DFT results

Calculations on double perovskite La2CoMnO6 (space group P21/c) with r²SCAN+U fit to orders yield a width of the magnon spectrum from mapping the energies of magnetic orders onto a spin model of 133 meV, a Curie–Weiss temperature Θ_CW from exchange parameters fitted to magnetic orderings of 379 K and a spin stiffness D (fit to magnetic orderings) of 161 meV Å².